First-principles data

crystal & case & functional & remark & kinetic energy of the slab (at 380.3 fs) [eV] & kinetic energy of the slab (at 506.6 fs) [eV] \\
\hline
GaN(0001), with three Cl for every four top Ga atoms & one impact of a neutral 25 eV Ar atom, incident along the normal, aimed at a point 0.1 Å from the highest Ga atom, on a line that passes 1.78 Å from Cl 1.8 Å above the top and 1.85 Å from Cl 1.8 Å above the top, slab at 0 K, depths below the host's highest atom, negative above it & r2SCAN molecular dynamics & the total energy wasn't well conserved; one trajectory, not a mean & 5.86 & 6.19 \\